Simulation summary

MgTi2FeIr2Al2 (space group P-4m2, tetragonal) | r2SCAN | abs(CQ) for Al 0.774 MHz | max. NQR freq. (Al) 0.215 MHz
LiUBr6 (space group C2/c, monoclinic) | r2SCAN+rVV10 shifted to the HSE06 gap | n∞ 1.98 | high-frequency relative permittivity 3.94 | index of refraction at 589 nm 2.07 | long-wavelength refractive-index anisotropy 0.022 | birefringence Δn at 589 nm 0.029 | reciprocal dispersive power 13
Pd3Pt2Ga2 (space group C2/m, monoclinic) | r2SCAN | stiffness matrix element C44 39.9 GPa | stiffness matrix element C55 35.1 GPa | stiffness matrix element C66 75.4 GPa | stiffness matrix element C15 -25.5 GPa | stiffness matrix element C25 14.0 GPa | stiffness matrix element C35 20.2 GPa
Tl2NiRh3F12 (space group R-3m, rhombohedral) | r2SCAN+U | free-carrier plasma frequency 0.77 eV | root mean square (RMS) electron velocity on the Fermi surface 1.14 ×10⁵ m/s | resistivity–mean free path product (ρλ) 108 ×10⁻¹⁶ Ω m² | smallest intraband plasma frequency 0.04 eV | highest plasma frequency ωp in any direction 0.95 eV | ρλ product along the best axis 71.9 ×10⁻¹⁶ Ω m²
Zr2AgAl (space group P4/mmm) | r2SCAN (remark: metallic, and in good metals electrons carry most of the heat) | Wiedemann–Franz electronic thermal conductivity at 300 K 21 W m⁻¹ K⁻¹ | B/G 2.78 | longitudinal wave speed cL 4.87 km s⁻¹ | speed of sound (transverse waves) 2.40 km s⁻¹ | average sound speed v_avg 2.69 km s⁻¹ | TD 299 K | glass limit of κ_lat 0.75 W m⁻¹ K⁻¹
SrEuGe2N4 (space group I-4, tetragonal) | r2SCAN | mean atomic volume 14.2 Å³/atom
Sr3In5 (space group Cmcm, orthorhombic) | r2SCAN | mean atoms-in-molecules (AIM) basin volume for Sr 22.4 Å3 | mean atoms-in-molecules (AIM) basin volume for In 36.7 Å3
AcPaSi2O8 (space group I-4m2, tetragonal) | r2SCAN shifted to the HSE06 gap | n(E ⊥ c) at 589 nm 1.92 | index of refraction for c-polarized light (589 nm) 2.01
PdPt6Zn5 (space group Immm, orthorhombic) | r2SCAN | bulk elastic modulus 201 GPa
KPuTiO6 (space group P-31c, trigonal) | r2SCAN | spacing between the uppermost valence band and the next one of like spin 0.00 eV
La3Mg3Pt2Cu (space group P-62m, hexagonal) | r2SCAN | ρ × λ (worst axis) 24.2 ×10⁻¹⁶ Ω m²
KAgCr2O7 (space group Pnma) | r2SCAN | Vzz(K) -1.27 ×10²¹ V/m² | ηQ(K) 0.72 | abs(CQ) for K 1.85 MHz | max. NQR freq. (K) 1.00 MHz | Vzz(Ag) 6.69 ×10²¹ V/m² | ηQ(Ag) 0.28
Y4Ni3Pt (space group Pm, monoclinic) | r2SCAN | lightness (L*) 80 | CIELAB a* (+ red, − green) 0.00 | b* 1 | chroma (C*ab) 1
MgRuIrO6 (space group P-31c, trigonal) | r2SCAN | ρ × λ (worst axis) 36.8 ×10⁻¹⁶ Ω m² | spin polarization of the current 87 %
Sr2CaAuN (space group P4/mmm, tetragonal) | r2SCAN+rVV10 | reflectance (λ = 450 nm) 26 % | reflectance (λ = 550 nm) 17 % | reflectance (λ = 633 nm) 21 % | reflectance (λ = 650 nm) 21 %
Ag2Au3In (space group Cmmm, orthorhombic) | r2SCAN | ratio of absorption cross-section to particle volume for a small sphere suspended in water at wavelengths of 400 to 700 nm 26 μm²/μm³ | ratio of absorption cross-section to particle volume for a small sphere suspended in water at wavelengths of 700 to 1350 nm 1.5 μm²/μm³
AgClF2 (space group P-1, triclinic) | r2SCAN+rVV10 | electron m* at 6° relative to [110] 1.5 m_e | electron m* at 10° relative to [011] 11 m_e
Sr2Pt3AuGa4 (space group P-4m2, tetragonal) | r2SCAN | Fermi-level density of states 0.46 per eV per atom
Y2NbRu3 (space group Cmmm, orthorhombic) | r2SCAN | imaginary part of the dielectric constant due to interband transitions at 3 eV 21 | imaginary part of the dielectric constant due to interband transitions at 5 eV 11
BaAgGa2Si (space group Imm2, orthorhombic) | r2SCAN | E_f -0.36 eV/atom
Sc8Co2In (space group Imm2, orthorhombic) | r2SCAN | stiffness matrix element C44 32.3 GPa | stiffness matrix element C55 44.1 GPa | stiffness matrix element C66 44.2 GPa
ScHf4N5 (space group I4/m, tetragonal) | r2SCAN | Fermi-level density of states 0.27 per eV per atom
Rb3Pu3NbS8 (space group R-3m, rhombohedral) | r2SCAN+rVV10 | E_f -1.75 eV/atom
Ba3MgAg3 (space group C2/m, monoclinic) | r2SCAN | Ba 5p electron count per atom (filled states) 6.0 | Ba 5p-band center vs. EF (occupied states) -14.44 eV | Ag 4d electron count per atom (filled states) 9.9 | Ag 4d-band center vs. EF (occupied states) -5.00 eV